tetragonal Bi2ZnO6 (P4_2/mnm, #136), (001)-oriented surface, 9.9 Å slab by WC → work function 6.68 eV
rhombohedral Ga2AlTiO6 (R3, #146) by MACE-MPA-0 (machine-learned potential) → volume 9.9 Å³ per atom
hexagonal WHfN2 (P-6m2, #187), (11-20)-oriented surface, 8.8 Å slab by PBE → density of states within about 0.2 eV of the Fermi level 0.472 states/eV per atom
tetragonal iridium(IV) oxide (IrO2) (P4_2/mnm, #136), (100)-oriented surface, 6.7 Å slab by PBE (remark: doubtful: it includes the strain energy of another functional's geometry) → surface energy 2.03 J/m²